First-principles data

harmonic transition-state theory on rev-vdW-DF2 gives dissociation of adsorbed N2H4 into 2 NH2* on Mo(110) precovered with 2.3 EtCp nm⁻² (1.75 nm² cell) (remark: this method missed its lab check on clean surfaces' barriers; any barrier to entering the layer is left out) a log10 of the reaction probability per collision from the gas (300 °C, if the layer doesn't block it) of 0.0.
harmonic transition-state theory on rev-vdW-DF2 predicts that the reaction HI* → H* + I* on Rh(111) precovered with 1.3 hfac per nm² (1.57 nm² cell, hfac: hexafluoroacetylacetonate) (remark: this method missed its lab check on clean surfaces' barriers; any barrier to entering the layer is left out; the saddle is mainly another motion than the bond's breaking) has a log10 of the reaction probability per collision from the gas (300 °C, if the layer doesn't block it) of 0.0.
harmonic transition-state theory on RPBE//rev-vdW-DF2 predicts that the reaction Ni(CH2CHCH2)(Cp)* → Ni(CH2CCH2)(Cp)* + H* on Ni-terminated δ-Ni2Si(100) (axes b < a < c) precovered with 3.8 Cl per nm² (1.05 nm² cell) (remark: the layer rearranges into a higher form than its reference, and a lower one may exist; may be too fast, as any rise to the separated fragments isn't counted) has a log10 of the reaction probability per collision from the gas (300 °C, if the layer doesn't block it) of -19.2.
harmonic transition-state theory on RPBE//rev-vdW-DF2 predicts that the reaction Al(CH3)2Cl* → Al(CH3)Cl* + CH3* on Al-terminated γ-TiAl(110) precovered with 17.5 Al per nm² (1.37 nm² cell) (remark: the barrier may be too high, as the path starts above the reactants' lowest state; may be too fast, as any rise to the separated fragments isn't counted) has a log10 of the reaction probability per collision from the gas (300 °C) of -7.9.
harmonic transition-state theory on optB88-vdW//rev-vdW-DF2 gives the surface reaction Ir(hfac)(CO)2* -> Ir(hfac)(CO)* + CO* over the (111) facet of Ir precovered with 11.2 Al per nm² (1.61 nm² cell, hfac: hexafluoroacetylacetonate) (remark: the same calculation in rev-vdW-DF2 missed its lab check on clean surfaces' barriers; the surface itself rearranges; the search may have missed a lower arrangement of the layer; may be too fast, as any rise to the separated fragments isn't counted) a log10 of the reaction probability per collision from the gas (300 °C) of 0.0.
harmonic transition-state theory on r²SCAN+rVV10//rev-vdW-DF2 gives the reaction SiHCl3* → SiCl3* + H* on Si-terminated NbSi2(10-12) precovered with 16.3 F per nm² (1.53 nm² cell) (remark: the same calculation in rev-vdW-DF2 missed its lab check on clean surfaces' barriers; the layer has a lower arrangement that the search missed; the barrier may be too high, as the path starts above the reactants' lowest state; the surface itself rearranges; the layer rearranges into a higher form than its reference, and a lower one may exist; may include a further rebuilding of the surface; may be too fast, as any rise to the separated fragments isn't counted) a log10 of the reaction probability per collision from the gas (300 °C, if the layer doesn't block it) of -31.7.
harmonic transition-state theory on optB88-vdW//rev-vdW-DF2 gives the reaction (CH3)2NNH2* → CH3N(CH2)NH2* + H* on Ru(0001) precovered with 2.0 CH2CHCHCH2 per nm² (1.02 nm² cell) (remark: the same calculation in rev-vdW-DF2 missed its lab check on clean surfaces' barriers; any barrier to entering the layer is left out; may be too fast, as any rise to the separated fragments isn't counted) a log10 of the reaction probability per collision from the gas (300 °C, if the layer doesn't block it) of -0.1.
harmonic transition-state theory on RPBE//rev-vdW-DF2 predicts that Al(CH3)2Cl(ads) → Al(CH3)2(ads) + Cl(ads) on Al3Ta(110) (Al termination, F precoverage 15.1 nm⁻²) (1.4 nm² cell) (remark: the layer has a lower arrangement that the search missed; the surface itself rearranges; counts from the reactant's rearranged layer; the search may have missed a lower arrangement of the layer; may include a further rebuilding of the surface; any barrier to entering the layer is left out; may be too fast, as any rise to the separated fragments isn't counted) has a log10 of the reaction probability per collision from the gas (300 °C, if the layer doesn't block it) of 0.0.
harmonic transition-state theory on RPBE//rev-vdW-DF2 gives the reaction CH3CHCH2* → CH2CHCH2* + H* on Al/Co-terminated CoAl(110) precovered with 6.6 AlCl per nm² (0.91 nm² cell) (remark: the layer rearranges into a higher form than its reference, and a lower one may exist) a log10 of the reaction probability per collision from the gas (300 °C, if the layer doesn't block it) of -25.2.
harmonic transition-state theory on rev-vdW-DF2 predicts that Al(CH3)2Cl* dissociating into Al(CH3)2* and Cl* on Al/Ni-terminated NiAl (110) precovered with 2.4 1-dimethylamino-2-propoxide per square nanometre (1.64 nm² cell, dmap: 1-dimethylamino-2-propoxide) (remark: this method missed its lab check on clean surfaces' barriers; the layer has a lower arrangement that the search missed; any barrier to entering the layer is left out; may be too fast, as any rise to the separated fragments isn't counted) has a log10 of the reaction probability per collision from the gas (300 °C, if the layer doesn't block it) of -2.7.
harmonic transition-state theory on optB88-vdW//rev-vdW-DF2 gives the decomposition of MoI4* to MoI3* + I* over silicon-terminated tetragonal MoSi2(112) with preadsorbed molybdenum (19.4 atoms/nm²) (1.24 nm² cell) (remark: the same calculation in rev-vdW-DF2 missed its lab check on clean surfaces' barriers; the barrier may be too high, as the path starts above the reactants' lowest state; the surface itself rearranges; the layer rearranges into a lower form than its reference; only an estimate, as no saddle converged; may be too fast, as any rise to the separated fragments isn't counted; further bonds break past the saddle) a log10 of the reaction probability per collision from the gas (300 °C) of 0.0.
harmonic transition-state theory on optB88-vdW//rev-vdW-DF2 predicts that the reaction AlCpCl2* → AlCl2* + (Cp)* on Al/Ru-terminated RuAl(110) (remark: the same calculation in rev-vdW-DF2 missed its lab check on barriers) has a log10 of the reaction probability per collision from the gas (300 °C) of 0.0.
harmonic transition-state theory on RPBE//rev-vdW-DF2 gives the reaction Si2Cl6* → 2 SiCl3* on Ni/Si-terminated NiSi(111) precovered with 7.8 Ni per nm² (1.16 nm² cell) (remark: the path may rise further; only an estimate, as no saddle converged; may be too fast, as any rise to the separated fragments isn't counted) a log10 of the reaction probability per collision from the gas (300 °C) of -10.1.
harmonic transition-state theory on RPBE//rev-vdW-DF2 predicts that the reaction CoCp(CO)2* → Co(cyclo[CCHCHCHCH])(CO)2* + H* on Si-terminated CoSi2(111) precovered with 6.1 I per nm² (1.49 nm² cell) (remark: the layer rearranges into a higher form than its reference, and a lower one may exist; the search may have missed a lower arrangement of the layer; may be too fast, as any rise to the separated fragments isn't counted) has a log10 of the reaction probability per collision from the gas (300 °C, if the layer doesn't block it) of -34.8.
harmonic transition-state theory on optB88-vdW//rev-vdW-DF2 predicts that the reaction CoCp(CO)2* → Co(cyclo[CCHCHCHCH])(CO)2* + H* on Co/Si-terminated CoSi(100) precovered with 14.1 Si per nm² (1.56 nm² cell) (remark: the same calculation in rev-vdW-DF2 missed its lab check on clean surfaces' barriers; the barrier may be too high, as the path starts above the reactants' lowest state; the surface itself rearranges; may be too fast, as any rise to the separated fragments isn't counted) has a log10 of the reaction probability per collision from the gas (300 °C) of -4.3.
harmonic transition-state theory on rev-vdW-DF2 predicts that the reaction ScCp3* → Sc(cyclo[CCHCHCHCH])Cp2* + H* on Al/Sc-terminated Al3Sc(111) precovered with 2.5 CH3CH(CH2)CH3 per nm² (2.03 nm² cell) (remark: this method missed its lab check on clean surfaces' barriers; any barrier to entering the layer is left out; may be too fast, as any rise to the separated fragments isn't counted) has a log10 of the reaction probability per collision from the gas (300 °C, if the layer doesn't block it) of 0.0.
harmonic transition-state theory on rev-vdW-DF2 gives SiH2Cl2(ads) → SiHCl2(ads) + H(ads) on TaSi2(10-12) (Si termination, Cl precoverage 9.2 nm⁻²) (1.53 nm² cell) (remark: this method missed its lab check on clean surfaces' barriers; the layer has a lower arrangement that the search missed; the barrier may be too high, as the path starts above the reactants' lowest state; the surface itself rearranges; counts from the reactant's rearranged layer; the top may be too high, as its layer is in a higher form than the reactant's; may include a further rebuilding of the surface; the layer is metastable) a log10 of the reaction probability per collision from the gas (300 °C, if the layer doesn't block it) of -22.3.
harmonic transition-state theory on rev-vdW-DF2 predicts that the reaction Ti(N(CH3)2)2Cl2* → Ti(N(CH3)2)Cl2* + N(CH3)2* on Si-terminated C54-TiSi2(111) precovered with 17.6 Ti per nm² (1.36 nm² cell) (remark: this method missed its lab check on clean surfaces' barriers; the program warned about an electronic state; may be too fast, as any rise to the separated fragments isn't counted) has a log10 of the reaction probability per collision from the gas (300 °C) of 0.0.
harmonic transition-state theory on RPBE//rev-vdW-DF2 predicts that the reaction Al(acac)I2* → AlI2* + acac* on Al/Cu-terminated θ-CuAl2(101) (acac: acetylacetonate) (remark: the path may rise further; only an estimate, as no saddle converged) has a log10 of the reaction probability per collision from the gas (300 °C) of -13.7.
harmonic transition-state theory on RPBE//rev-vdW-DF2 predicts that the reaction Rh(CH2CHCH2)(CO)2* → Rh(CH2CHCH)(CO)2* + H* on Si-terminated MnP-type RhSi(011) (axes b < a < c) precovered with 3.8 N(CH3)2 per nm² (1.58 nm² cell) (remark: may be too fast, as any rise to the separated fragments isn't counted) has a log10 of the reaction probability per collision from the gas (300 °C, if the layer doesn't block it) of -30.5.
harmonic transition-state theory on optB88-vdW//rev-vdW-DF2 predicts that the reaction Sc(MeCp)3* → Sc(cyclo[C(CH2)CHCHCHCH])(MeCp)2* + H* on Sc/Si-terminated ScSi(010) (axes c < a < b) (remark: the same calculation in rev-vdW-DF2 missed its lab check on barriers) has a log10 of the reaction probability per collision from the gas (300 °C) of 0.0.
harmonic transition-state theory on optB88-vdW//rev-vdW-DF2 gives the reaction C2H2* → 2 CH* on Ru/Si-terminated CsCl-type RuSi(110) precovered with 14.4 Si per nm² (0.97 nm² cell) (remark: the same calculation in rev-vdW-DF2 missed its lab check on clean surfaces' barriers; the barrier may be too high, as the path starts above the reactants' lowest state; the surface itself rearranges) a log10 of the reaction probability per collision from the gas (300 °C) of -0.4.
harmonic transition-state theory on RPBE//rev-vdW-DF2 predicts that the reaction SiH3N(CH3)2* → SiH2N(CH3)2* + H* on Si-terminated PtSi(011) (axes b < a < c) precovered with 3.8 PF3 per nm² (1.58 nm² cell) (remark: counts from the reactant's rearranged layer; any barrier to entering the layer is left out; may be too fast, as any rise to the separated fragments isn't counted) has a log10 of the reaction probability per collision from the gas (300 °C, if the layer doesn't block it) of -17.9.